{"formula": "ferroelectric LiNbO3", "sg": "R3c", "case": "interstitial Ag", "xc": "DFT-HSE06", "remark": "a lower state may be missing; a less sure level; less sure for a partly filled d or f shell; an unsure finite-size correction; a charge may not be stable; the host's gap is unsure; this method missed its lab check", "transition level (+4/+5) above Ev [eV]": 0.95, "transition level (+4/+5) below Ec [eV]": 4.18}
{"formula": "ferroelectric orthorhombic hafnium dioxide", "case": "La on the Hf site, net magnetization 2 μB (q = +1), 1 μB (q = 0), metastable geometry for q = 0", "xc": "DFT-r2SCAN", "remark": "the same atoms are lower as another defect; the host itself traps this carrier about as well; this method missed its lab check", "donor level (0/+1) above Ev [eV]": 0.03, "donor level (0/+1) below Ec [eV]": 4.91}